DFT results

Q: What does r2SCAN give for tetragonal Al$_3$NiPtRh (space group #99)?
A: The electronic DOS in a window of about ±0.4 eV centered on the Fermi energy is 0.366 states/eV per atom.

Q: What does r2SCAN+SOC give for a substitutional Na impurity at the Ti site ($\mathrm{Na_{Ti}}$) in C11b PdTi$_2$ (1 in 18)?
A: The electronic DOS in a window of about ±0.4 eV centered on the Fermi energy is 0.799 states/eV per atom.

Q: What does HSE06 give for neutral interstitial C ($\mathrm{C_{i}}$) in tetragonal AgAu$_5$ (space group #123) (24-atom cell)?
A: The electronic DOS in a window of about ±0.4 eV centered on the Fermi energy is 0.255 states/eV per atom.

Q: What does r2SCAN+SOC give for HfRu2FeC (space group P2/m)?
A: The electronic DOS in a window of about ±0.4 eV centered on the Fermi energy is 0.430 states/eV per atom.